Computed values

Within MACE-MPA-0 (machine-learned potential), manganese aluminum silicide (Mn2Al2Si) (P-3m1, trigonal) is found to have a bulk modulus of 113 GPa.

Within r²SCAN, YHf4Co5 (P4/mmm) is found to have a calculated band gap of 0.00 eV.